First-principles data

- InGaZnO4 (amorphous, low density, 5.24 g/cm³), O atom (bonded to 2 In and 1 Ga; 3.17 Å from the defect) at an O vacancy (charge 0; the missing O was bonded to 1 In, 1 Ga and 1 Zn; nearest metals Zn at 1.7 Å, In at 1.7 Å, Ga at 2.8 Å, In at 3.1 Å and Ga at 3.3 Å): DFT (r2SCAN) (remark: such values missed their lab check; a learned potential made the glass) ¹⁷O NMR quadrupolar coupling parameter C_Q 4.59 MHz, quadrupolar asymmetry parameter ηQ 0.47
- amorphous InGaZnO_x (In/Ga/Zn molar ratio 3/1/1), In atom (bonded to 6 O; 3.74 Å from the defect) at an O vacancy holding two H (charge 0; as two H on metals; the missing O was bonded to 2 In and 2 Zn; nearest metals Zn at 1.9 Å, In at 2.2 Å, Zn at 2.5 Å, In at 2.5 Å and Zn at 3.0 Å): DFT (r2SCAN) (remark: such values missed their lab check, which had only other elements; a learned potential made the glass) QCC C_Q for In-115 181 MHz, quadrupolar asymmetry parameter ηQ 0.44
- (101) face of alpha-cristobalite SiO2 carrying 4.9 hydroxyls per square nanometre as single silanols, C atom (bonded to 3 H and C; one of 6 alike) of intact adsorbed La(iPrCp)3, surface coverage 0.61 nm⁻²: HSE06 ΔSCF on r2SCAN+rVV10 geometries (remark: its lab check passed, but had no case like this) carbon 1s ionisation energy referred to the adsorbate-free surface's vacuum level after calibration against a single measured line 289.77 eV
- amorphous InGaZnO_x (In/Ga/Zn molar ratio 10/1/1), O atom (bonded to 4 In; 3.02 Å from the defect) at an O vacancy holding one H (charge -1; as H on metal; the missing O was bonded to 3 In; nearest metals In at 2.1 Å, In at 2.2 Å, In at 2.3 Å, In at 2.6 Å and In at 3.6 Å): HSE06 on r2SCAN geometries (remark: such values missed their lab check; a learned potential made the glass; it may ionize in a larger cell; metals trap two of the electrons, and in HSE06 such forms are almost never as stable as charge +1) ¹⁷O NMR quadrupolar coupling parameter C_Q 2.13 MHz
- gaseous SbMe, name: methylantimony: binary-encounter-Bethe (BEB) theory on Hartree-Fock orbitals with an ωB97M-V threshold (remark: not checked against measurements) Maxwellian-averaged ionization rate coefficient at an electron temperature of 2 eV 9.2e-16 m³/s, Maxwellian-averaged ionization rate coefficient at an electron temperature of 3 eV 4.9e-15 m³/s, Maxwellian-averaged ionization rate coefficient at an electron temperature of 5 eV 2.2e-14 m³/s, Maxwellian-averaged ionization rate coefficient at an electron temperature of 10 eV 8.2e-14 m³/s
- rutile (TiO2), Ag dopant on a Ti site, net magnetization 1 μB (q = 0), 0 μB (q = -1), metastable geometry for q = 0: HISS (remark: the spin is unsure; depends on the cell's size; such values missed their lab check) emission linewidth at 0 K for electron capture by the 0 charge state 0.63 eV
- 4H-SiC in P6_3mc, H in an interstitial position complexed with a Si-site vacancy, 4H polytype, charge -2, C1 but nearly Cs symmetry, local vibrational mode: the 3rd highest of 3, a bend or wag of H across its bond to C: RPBE at r2SCAN's lattice (remark: may lie within the host's longitudinal optical band) harmonic wavenumber ν̃ 977 cm⁻¹
- dissociation of adsorbed CH3CC into adsorbed CH2CC and H on Mo(111): r2SCAN+rVV10//rev-vdW-DF2 (remark: the same calculation in rev-vdW-DF2 missed its lab check) activation energy from the adsorbed reactant 0.43 eV